When Cs₂WS₄ (space group Pnma) is calculated with r²SCAN+rVV10 shifted to the HSE06 gap, the long-wavelength limit of the optical refractive index n∞ is 2.16, the electronic contribution to the dielectric constant is 4.65, the refractive index at a wavelength of 589 nm is 2.32, the birefringence Δn at long wavelengths is 0.012, the birefringence (λ = 589 nm) is 0.022 and the Vd is 8.2.

We ran r²SCAN shifted to the HSE06 gap + spin-orbit coupling on WMo₂Se₆ (space group P3m1) and found that its long-wavelength limit of the optical refractive index n∞ is 3.49, its electronic contribution to the dielectric constant is 12.2, its refractive index at a wavelength of 589 nm is 4.23, its birefringence Δn at long wavelengths is 0.759, its birefringence (λ = 589 nm) is 1.399 and its direct absorption onset at α = 1 μm⁻¹ is 1.70 eV.